First-principles data

Sc2ZnPb (P4/mmm) was studied in PET-OMAD-S (machine-learned potential), where its formation enthalpy equals -0.38 eV atom⁻¹.
Within PBE, a neutral Ga monovacancy (4-fold site) in GaAlNAs (P3m1) (simulation box of 32 atoms) is found to have a largest displacement magnitude among host-lattice atoms of 0.403 Å.
A (110) film of BAs (thickness ~14 Å, Sb replacing the outermost As atoms) was studied in PBE, where its density of states N(E) averaged over approximately E_F ± 0.2 eV equals 0.053 states/eV per atom.
Within PBE, TaTiAl8 (P2/m) is found to have a V/N of 16.8 A^3/atom.
Within PBEsol, Cl substituting for S (next to 2 Cd and 2 Zn) in CdZn2S3 (I-4m2) (1 in 15) is found to have a substitution energy E_sub of 1.19 eV.
a Ru2GeSi(100) slab (P2_1) (thickness t = 9.6 Å) was studied in PBEsol, where its work function equals 4.75 eV.
Within r2SCAN, Sb substituting for Te in a sheet of InTe (1 in 18) is found to have an ionization potential (IP) of 5.47 eV.
a CsMgCl3(10-10) slab (P6_3/mmc) (thickness t = 18.7 Å) was studied in LDA, where its E_surf equals 0.20 J m-2.
The (001) surface of TiPt8 (I4/mmm) (7.9 Å film) was studied in rev-vdW-DF2, where its work function equals 5.43 eV.
Within HSE06, Zn3AlGaO6 (Pm) is found to have a calculated E_gap of 2.94 eV.
A sheet of W2Mo2STe7 (Pm) (1 layer thick) was studied in PBE+D3(BJ), where its ⟨d_NN⟩ equals 2.657 Å, its geometric thickness (center to center of the outermost atoms) equals 10.67 Å, its unit cell dimension a equals 3.391 Å and its length of lattice vector b equals 6.273 Å.
TiNb2Al9 (C2/m) was studied in PET-OMat-S (machine-learned potential), where its formation enthalpy equals -0.41 eV atom⁻¹.